ZnBe3Se4 [P-43m] | DFT (r2SCAN) | mean atomic volume 18.5 Å3/atom
Cs3TlV2O6F2 [P-3m1] | r²SCAN+rVV10 | volumetric mass density 4.83 g/cm³ | E_coh 4.92 eV per atom
hexagonal SrPd₂Pt₆Te [P6/mmm] | DFT (r2SCAN) | net spin moment 0.00 μB/atom
tetragonal LiZnFeF₆ [P4₂nm] | r²SCAN+U | volumetric mass density 4.05 g/cm³ | E_hull (compound itself excluded from the hull) -11 meV per atom
cubic CsAgPtCl₆ [F4̄3m] | DFT-LDA | net spin moment 0.00 μB/atom
wurtz-kesterite Ag₂CdSnS₄ | r²SCAN+rVV10 | compression modulus 59 GPa
monoclinic Cr₂VO₅ [Cc], transition: Curie | PBE force theorem, Monte Carlo | Curie temperature from the magnetic force theorem 207 K
orthorhombic Li₄Ag₂F₁₁ [Amm2] | DFT (r2SCAN) | calculated minimum direct band gap 0.57 eV